initially bare Co(0001), after adsorbing 14.3 H per nm², 0.63 nm² cell by r²SCAN+rVV10 (remark: from a provisional projection) -> mean H-Co ICOHP (added H bonded to 3 Co, in an hcp hollow) -1.39 eV, mean H-Co bond order ICOBI (added H bonded to 3 Co, in an hcp hollow) 0.19